formula & functional & remark & result \\
\hline
melt-quenched amorphous 28.7Al$_{2}$O$_{3}$·26.4Nb$_{2}$O$_{5}$·45HfO$_{2}$ & r²SCAN+rVV10 & a learned potential made the glass & density ρ 5.456 g/cm3; Young's modulus E 105 GPa; average cation coordination number 5.45; average bond length 1.967 Å; energy of formation from the elements -3.20 eV per atom \\
a-Ni$_{46}$Fe$_{33}$B$_{21}$ & DFT-r2SCAN & a learned potential made the glass & density ρ 7.897 g/cm3; mean coordination number ⟨r⟩ 11.9; average bond length 2.415 Å; energy of formation from the elements -0.0334 eV per atom \\
melt-quenched amorphous (TiO$_{2}$)$_{0.62}$(HfO$_{2}$)$_{0.21}$(SiO$_{2}$)$_{0.17}$ & r²SCAN+rVV10 & a learned potential made the glass & density ρ 4.858 g/cm3; Young's modulus E 123 GPa; average cation coordination number 5.46; average bond length 1.940 Å; energy of formation from the elements -3.32 eV per atom \\
amorphous Si6Ge5Se79Te10 & r²SCAN+rVV10 & a learned potential made the glass & density ρ 4.243 g/cm3; Young's modulus E 14.1 GPa; mean coordination number ⟨r⟩ 2.23; average bond length 2.392 Å; energy of formation from the elements -0.0366 eV per atom \\
a-Fe$_{69}$Al$_{8}$Hf$_{5}$B$_{18}$ & DFT-r2SCAN & a learned potential made the glass & density ρ 7.570 g/cm3; mean coordination number ⟨r⟩ 12.1; average bond length 2.521 Å; energy of formation from the elements -0.0444 eV per atom \\
amorphous Mg50Al40Si10 oxide & r²SCAN+rVV10 & a learned potential made the glass & density ρ 2.988 g/cm3; Young's modulus E 121 GPa; average cation coordination number 4.55; average bond length 1.904 Å; energy of formation from the elements -3.07 eV per atom \\
melt-quenched amorphous 43.9Al$_{2}$O$_{3}$·22.8La$_{2}$O$_{3}$·24.6SiO$_{2}$·8.8Ta$_{2}$O$_{5}$ & a learned potential & - & density ρ 4.511 g/cm3; atomic density 73.75 atoms/nm³; average cation coordination number 5.193 \\
amorphous Sn57Zn27Mg16 oxide & r²SCAN+rVV10 & a learned potential made the glass & density ρ 5.934 g/cm3; Young's modulus E 118 GPa; average cation coordination number 5.34; average bond length 2.050 Å; energy of formation from the elements -1.87 eV per atom \\
melt-quenched amorphous 68.4SnO$_{2}$·19.7Al$_{2}$O$_{3}$·11.8In$_{2}$O$_{3}$ & r²SCAN+rVV10 & a learned potential made the glass & density ρ 5.875 g/cm3; Young's modulus E 135 GPa; average cation coordination number 5.48; average bond length 2.019 Å; energy of formation from the elements -2.15 eV per atom \\
melt-quenched amorphous Si$_{0.72}$B$_{0.11}$Al$_{0.1}$La$_{0.07}$O$_{0.969}$N$_{0.594}$ & r²SCAN+rVV10 & a learned potential made the glass & density ρ 2.932 g/cm3; Young's modulus E 121 GPa; average cation coordination number 4.13; average bond length 1.784 Å; energy of formation from the elements -2.21 eV per atom \\
melt-quenched amorphous Ge$_{13}$Sb$_{38}$Se$_{49}$ & r²SCAN+rVV10 & a learned potential made the glass & density ρ 5.219 g/cm3; Young's modulus E 22.3 GPa; mean coordination number ⟨r⟩ 2.77; average bond length 2.629 Å; energy of formation from the elements -0.120 eV per atom \\
melt-quenched amorphous Ge$_{33}$Te$_{67}$ & a learned potential & - & density ρ 5.317 g/cm3; atomic density 29.25 atoms/nm³; average coordination 2.789 \\
amorphous Hf70Ti23Si7 oxide & r²SCAN+rVV10 & a learned potential made the glass & density ρ 7.767 g/cm3; Young's modulus E 131 GPa; average cation coordination number 6.05; average bond length 2.049 Å; energy of formation from the elements -3.57 eV per atom \\
melt-quenched amorphous Al$_{0.75}$Si$_{0.25}$O$_{1.264}$N$_{0.241}$ & r²SCAN+rVV10 & a learned potential made the glass & density ρ 2.988 g/cm3; Young's modulus E 147 GPa; average cation coordination number 4.36; average bond length 1.785 Å; energy of formation from the elements -2.80 eV per atom \\
melt-quenched amorphous Ge$_{18}$Sb$_{15}$Te$_{51}$Se$_{16}$ & r²SCAN+rVV10 & a learned potential made the glass & density ρ 5.390 g/cm3; Young's modulus E 20.8 GPa; mean coordination number ⟨r⟩ 2.62; average bond length 2.692 Å; energy of formation from the elements -0.0172 eV per atom \\
amorphous La57Hf35Al8 oxide & r²SCAN+rVV10 & a learned potential made the glass & density ρ 7.022 g/cm3; Young's modulus E 97.6 GPa; average cation coordination number 6.27; average bond length 2.318 Å; energy of formation from the elements -3.71 eV per atom \\